{"formula": "isolated neutral Mg–Mo atom pair", "case": "lowest electronic state found, relative to the separated-atom limit", "xc": "scalar-relativistic LDA", "remark": "not checked against measurements", "interaction energy at a separation of 0.2 Å [eV]": 9393.2, "interaction energy at a separation of 0.25 Å [eV]": 5782.0, "interaction energy at a separation of 0.3 Å [eV]": 3762.7, "interaction energy at a separation of 0.35 Å [eV]": 2581.6, "interaction energy at a separation of 0.4 Å [eV]": 1851.7, "interaction energy at a separation of 0.45 Å [eV]": 1362.3}